DFT results

r2SCAN+SOC run on BaPtZn (P6_3/mmc), Cd_{Zn}, site fraction 1/12 (remark: doubtful: it includes the strain energy of another functional's geometry) finished: ΔE_sub = 0.3 eV
LDA run on HfSSe (P-1), Cl_{S}, site fraction 1/12 (remark: doubtful: it includes the strain energy of another functional's geometry) finished: ΔE_sub = -0.5 eV
vdW-DF2 run on InGaSe2 (P-6m2), Br_{Se} (site 2 of 4), site fraction 1/24 (remark: doubtful) finished: ΔE_sub = 0.2 eV
optB86b-vdW run on NaH4O2I (P-1), Te_{I}, site fraction 1/6 (remark: doubtful: it includes the strain energy of another functional's geometry) finished: ΔE_sub = 2.7 eV